When N on O's site next to Zr on Hf's site in monoclinic HfO2 (P21/c) (charge -1, on the O site with 4 Hf at 2.14 to 2.25 Å) is calculated with r2SCAN meta-GGA (remark: such values missed their lab check, which had only other elements; the frozen core may make Hf's shifts 10 to 20% too large), the initial-state Hf 4f binding-energy shift from the perfect crystal (one atom 2.6 Å from the defect's centre, the lower in value of 2 sorts there) is -0.53 eV, the initial-state Hf 4f binding-energy shift from the perfect crystal (one atom 2.6 Å from the defect's centre, the higher in value of 2 sorts there) is -0.43 eV, the initial-state Hf 4f binding-energy shift from the perfect crystal (one atom 2.7 Å from the defect's centre) is -0.53 eV and the initial-state Hf 4f binding-energy shift from the perfect crystal (one atom 4.1 Å from the defect's centre) is -0.28 eV.